First-principles data

ordered ScI0.5Br1.5 (C2/m) by r2SCAN+rVV10 shifted to the HSE06 gap → n_b(589 nm) 2.07, principal refractive index at 589 nm (axis close to the bc-plane normal) 2.13, principal refractive index at 589 nm (axis inclined 5° to c) 2.82